DFT results

| formula | space group | case | theory | remark | result |
|---|---|---|---|---|---|
| ordered In0.6Ga0.4Sb(100) | I-4m2, #119 | film 9.0 angstroms in thickness | r2SCAN meta-GGA | - | average nearest-neighbor distance 2.727 Å; slab thickness d between the centres of the outermost atoms 7.462 Å; minimum nearest-neighbour distance 2.640 Å |
| PtRh | R-3m, #166 | - | WC | - | DOS near E_F (about ±0.2 eV) 1.681 states/eV per atom; mean magnitude of the group velocity on the Fermi surface 3.776 10⁵ m/s |
| Ga5N3SeS2 | Pmm2 | - | PET-OMAD-S (machine-learned potential) | - | bulk modulus B 98 GPa |
| Sb4SSeTe4 | Cm | sheet, 1 layer | DFT-LDA | doubtful: it includes the strain energy of another functional's geometry | enthalpy of formation -0.08 eV/atom |
| HPbSeBr | C2/m, #12 | neutral lead vacancy defect (Vac_Pb), 24-atom supercell, referenced to the pure elements | r2SCAN+rVV10 | - | formation energy 2.69 eV |
| Bi2Ca2TeSe3Br2 | Cm, #8 | - | r2SCAN meta-GGA | - | density 5.234 g/cm3; average nearest-neighbor distance 2.824 Å; a-axis length 14.06 Å; b lattice parameter 4.215 Å; unit cell dimension c 10.97 Å; interaxial angle β in the conventional cell 93.48 degrees |
| HfZrInAl | P4mm | Sn substituting for In, 1 in 8 | optB88-vdW | - | DOS near E_F (about ±0.4 eV) 0.666 states/eV per atom |
| VTa2NbC4 | R-3m | - | HSE06 hybrid DFT | - | DOS near E_F (about ±0.4 eV) 0.303 states/eV per atom |
| Ag8Au | - | (110)-oriented film, around 12 Å thick, {100} surface in the parent cubic setting, substitutional In on the outermost Ag sites | DFT-LDA | - | calculated electronic band gap 0.00 eV |
| InGaSn2 | P4/mmm | Zn substituting for In, 1 in 8 | DFT (PBEsol) | doubtful: the cells may differ in a second way, such as a distortion that only some of them made, so their differences needn't come from the stated change | DOS near E_F (about ±0.4 eV) 0.470 states/eV per atom |
| Pb4IrCo3Nb4 | P-43m, #215 | - | HSE06 hybrid DFT | doubtful | hole eff. mass (directional harmonic avg.) 0.462 m₀ |
| ScRbTe2(11-20) | R-3m, #166 | film 10.6 angstroms in thickness | TASK | - | electron affinity χ 2.41 eV |
| Sr2AsBr | I41/amd | - | SOGGA | - | bulk modulus B 33 GPa |
| chalcopyrite zinc germanium diphosphide | - | germanium-site selenium (Se_Ge), 6.25% Se-doped | r2SCAN meta-GGA | - | a-axis length 5.458 Å; unit cell dimension c 10.77 Å; doped-site bond distance d_avg, averaged over the 4 nearest neighbours 2.517 Å; ΔV/V (per-atom volumes) 0.796 % |
| Cu2LaF6(110) | C2/m, #12 | film 11.1 angstroms in thickness | HISS | - | highest spin magnetic moment among all atomic sites 0.503 μB |
| Ga2NiRuLa | P4/nmm, #129 | neutral gallium vacancy defect (Vac_Ga) (4-fold site), 30-atom supercell, referenced to the pure elements | HSE06 hybrid DFT | doubtful: it includes the strain energy of another functional's geometry | formation energy 2.36 eV |